DFT results

PBE force theorem, mean field predicts that manganese(II) oxide in No. 36 (transition: Néel) has a T_N (MFA, magnetic force theorem) of 883 K. PBE force theorem, mean field gives MnFe2Au in No. 99 (transition: Néel) a T_N (MFA, magnetic force theorem) of 1407 K. PBE force theorem, mean field predicts that Ca2CoO4 in No. 139 (transition: Néel) has a T_N (MFA, magnetic force theorem) of 716 K. PBE force theorem, mean field predicts that Rb2MnPdCl6 in No. 123 (transition: Néel) has a T_N (MFA, magnetic force theorem) of 572 K. PBE force theorem, mean field predicts that MgMnCl4 in Fdd2 (transition: Néel) has a T_N (MFA, magnetic force theorem) of 195 K. PBE force theorem, mean field gives CsVCl2F in No. 63 (transition: Néel) a T_N (MFA, magnetic force theorem) of 585 K. PBE force theorem, mean field gives CaMnIrO6 in No. 149 (transition: Néel) a T_N (MFA, magnetic force theorem) of 537 K.